| compound | system | method | remark | adsorption energy relative to that on the clean surface (positive = destabilized) [eV] |
|---|---|---|---|---|
| Mo((CH3)3CN)2(N(CH3)2)2 adsorbed on Mo(321) precovered with 5.4 Si per nm² | slab cell with a surface area of 1.67 nm² | rev-vdW-DF2 | this method missed its lab check on clean surfaces; an adsorbed state may be short-lived; the clean surface was searched harder than the layer | 1.72 |
| CH3CH(CH3)OH/Ru(0001) precovered with cod at a density of 1.3 nm⁻² | 1.59 nm² cell, cod: 1,5-cyclooctadiene | rev-vdW-DF2 | this method missed its lab check on clean surfaces; the clean surface's cell may differ in width | 0.13 |